First-principles data

| crystal | space group | system | theory | remark | result |
|---|---|---|---|---|---|
| W3SnS4Se4 | Pm, no. 6 | Sn_W[0] (next to 1 S and 5 Se), 24-site supercell | DFT-r2SCAN | - | electronic density of states near the Fermi level (within about 0.4 eV) 0.376 states/eV per atom |
| NbPt2 | Immm, no. 71 | (110)-oriented surface, 6.8 Å thick layer | HISS | - | theoretical bandgap energy 0.00 eV |
| Fr5Br2I3 | C2/m, no. 12 | (110)-oriented surface, 20.3 Å thick layer | DFT-HSE06 | - | surface formation energy 0.17 J m-2 |
| Nb2Rh5Pt5 | C2/m, no. 12 | (100)-oriented surface, 10.4 Å thick layer | DFT-PBEsol | - | electronic density of states near the Fermi level (within about 0.2 eV) 1.108 states/eV per atom |
| ScZr2Zn3 | P4/mmm | (110) surface, 9.3 Å film | DFT-r2SCAN | - | mean nearest-neighbour distance 2.820 Å; z_max − z_min of the slab's atomic positions 7.285 Å; minimum atomic pair distance r_min 2.807 Å |
| Hf6C3N2O | C2/m | - | SevenNet-0 (machine-learned potential) | - | Voigt–Reuss–Hill shear modulus 106.9 GPa; modulus of elasticity (Hill average) 276.7 GPa; Poisson's ratio (Voigt–Reuss–Hill average) 0.294; longitudinal wave speed c_L in a polycrystal 5.289 km/s; speed of sound (shear waves, polycrystal) 2.858 km/s; Debye characteristic temperature from elastic data 412.9 K |
| W2Ir9Pt | P4/mmm | neutral Ir vacancy (site 1 of 4), 48-atom cell, from the pure elements | DFT-HSE06 | doubtful: it includes the strain energy of another functional's geometry | formation energy 2.51 eV |
| CsAlTe2 | C2, no. 5 | Sb_Te (4-fold site), 1 out of 16 | DFT-r2SCAN | - | theoretical largest E_g near the Fermi energy 1.409 eV; theoretical E_gap (HOMO-LUMO) 0.898 eV |
| Ni3Ga2Al | P4/mmm, no. 123 | - | DFT-HSE06 | - | electronic density of states near the Fermi level (within about 0.2 eV) 0.299 states/eV per atom |
| Sc3IrGa3 | C2/m, no. 12 | V_Sc[0] (9-fold site), vs. pure elements, 42 atoms/cell | DFT-r2SCAN | - | formation energy 3.38 eV |
| Hf3PTe3 | P21/m, no. 11 | (010)-oriented surface, 5.7 Å thick layer | vdW-DF-cx | doubtful: it includes the strain energy of another functional's geometry | surface formation energy 1.23 J m-2 |
| Mo3VSe7Te | Cm | As substituting for Se (site 3 of 5), 1 in 28 | DFT (LDA) | - | electronic density of states near the Fermi level (within about 0.4 eV) 0.446 states/eV per atom |